Within PBEsol, CaBa2Te3 (P-3m1) is found to have a hole conductivity effective mass (directional harmonic mean) of 0.363 m_0, an isotropic shear modulus μ (Hill approximation) of 19.26 GPa, a VRH Young's modulus of 48.74 GPa, an elastic stiffness constant C11 of 57.69 GPa and an elastic stiffness constant C12 of 18.96 GPa.
GeP4S7 (P-3m1) was studied in GLLB-SC, where its hole conductivity effective mass (directional harmonic mean) equals 0.489 m_0.
Within LDA, Hg3GeO4 (P1) is found to have a hole conductivity effective mass (directional harmonic mean) of 1.175 m_0.
Within PBEsol, AgCuSb2Se4 (Pmn21) is found to have a hole conductivity effective mass (directional harmonic mean) of 1.045 m_0.
LiScSe2 (P3m1) was studied in TASK, where its hole conductivity effective mass (directional harmonic mean) equals 0.462 m_0.
Within r²SCAN, Al2InScCu4S4Se4 (C2) (+1% biaxial strain in the (100) plane) (remark: doubtful) is found to have a hole conductivity effective mass (directional harmonic mean) of 0.932 m_0.
C6H6BIO2 (P-1) was studied in HSE06+D3 (remark: doubtful), where its hole conductivity effective mass (directional harmonic mean) equals 4.295 m_0.
Within r²SCAN, MoCs3O3Cl3 (R3) (remark: doubtful) is found to have a hole conductivity effective mass (directional harmonic mean) of 3.401 m_0.
Within PBEsol, SnMg3Si2O8 (C2/m) is found to have a hole conductivity effective mass (directional harmonic mean) of 2.339 m_0.
Within PBEsol, Zn4S2SeTe (I-42m) is found to have a hole conductivity effective mass (directional harmonic mean) of 0.262 m_0.
Cs2O (R-3m) was studied in rev-vdW-DF2, where its hole conductivity effective mass (directional harmonic mean) equals 3.110 m_0.
La2SiBr2 (P-3m1) was studied in rev-vdW-DF2 (remark: doubtful: the gap is so narrow that the bands may be inverted), where its hole conductivity effective mass (directional harmonic mean) equals 0.931 m_0.
Within PBEsol, double perovskite YNaCs2Br6 (remark: doubtful) is found to have a hole conductivity effective mass (directional harmonic mean) of 1.309 m_0.
MgLi2GeS4 (I-42m) (on the lattice of MgLi2SnS4) was studied in PBEsol, where its hole conductivity effective mass (directional harmonic mean) equals 1.594 m_0, its isotropic shear modulus μ (Hill approximation) equals 17.83 GPa, its VRH Young's modulus equals 45.26 GPa, its elastic stiffness constant C11 equals 53.31 GPa and its elastic stiffness constant C12 equals 30.77 GPa.
chalcopyrite CuGaS2 (I-42d) (-0.75% uniaxial strain along [100]) was studied in PBEsol, where its hole conductivity effective mass (directional harmonic mean) equals 0.350 m_0, its strain energy per atom equals 0.224 meV/atom and its uniaxial stress (tension positive) equals -0.463 GPa. When unstrained CuGaS2 (chalcopyrite, I-42d) is measured, the hole mass is 0.69 m_e.
CoAgRb2Cl6 (P-3m1) was studied in WC, where its hole conductivity effective mass (directional harmonic mean) equals 2.854 m_0.
Ag2CO3 (P21/m) (+2% uniaxial strain along [001], other dimensions held) was studied in r²SCAN (remark: doubtful), where its hole conductivity effective mass (directional harmonic mean) equals 1.173 m_0.
Within TASK, Ga2Al2NP3 (Cm) (+2% biaxial strain in the (100) plane, other dimensions held) is found to have a hole conductivity effective mass (directional harmonic mean) of 0.304 m_0.
Within PBEsol, C4H7BrINS2 (Cc) is found to have a hole conductivity effective mass (directional harmonic mean) of 2.502 m_0.
Within HLE16, C10H12O8 (P-1) (at 4 GPa) (remark: doubtful) is found to have a hole conductivity effective mass (directional harmonic mean) of 5.516 m_0.
Within r²SCAN, Zn6HgTe7 (I-4m2) is found to have a hole conductivity effective mass (directional harmonic mean) of 0.228 m_0.
WO3 (P-421m) (+1.5% shear strain between [110] and [001]) was studied in r²SCAN (remark: doubtful), where its hole conductivity effective mass (directional harmonic mean) equals 1.656 m_0.
Cs2K2Mg4Sb3As (I4mm) was studied in SCAN, where its hole conductivity effective mass (directional harmonic mean) equals 0.545 m_0.
Within HSE06, Zn2MgCl6 (C2/m) (-1.5% biaxial strain in the (001) plane) (remark: doubtful) is found to have a hole conductivity effective mass (directional harmonic mean) of 1.036 m_0.
Within r²SCAN, ZnMg2CdTe4 (Pmm2) is found to have a hole conductivity effective mass (directional harmonic mean) of 0.336 m_0.
Within rev-vdW-DF2, Sn2Zr2S5Se3 (P3m1) is found to have a hole conductivity effective mass (directional harmonic mean) of 0.321 m_0.
Within r²SCAN, K4InBrCl4 (Cm) is found to have a hole conductivity effective mass (directional harmonic mean) of 0.957 m_0.
Within LDA, ZnSe (R3m) is found to have a hole conductivity effective mass (directional harmonic mean) of 0.252 m_0. In experiments on ZnSe (zincblende, F-43m), the hole mass is 0.6 m_e (300 K).
cubic Ba2BiTaO6 (Fm-3m) was studied in revTPSS, where its hole conductivity effective mass (directional harmonic mean) equals 0.358 m_0.
CuNaC2 (P4/mmm) was studied in PBEsol, where its hole conductivity effective mass (directional harmonic mean) equals 1.585 m_0, its isotropic shear modulus μ (Hill approximation) equals 22.75 GPa, its VRH Young's modulus equals 58.63 GPa, its elastic stiffness constant C11 equals 42.68 GPa and its elastic stiffness constant C12 equals 14.89 GPa.
C22H14N2O2S (C2/c) (-0.8% biaxial strain in the (100) plane) was studied in HSE06+D3(BJ) (remark: doubtful), where its hole conductivity effective mass (directional harmonic mean) equals 6.146 m_0.
Within SG4, HfFr2Cl6 (P-3m1) (remark: doubtful) is found to have a hole conductivity effective mass (directional harmonic mean) of 3.643 m_0.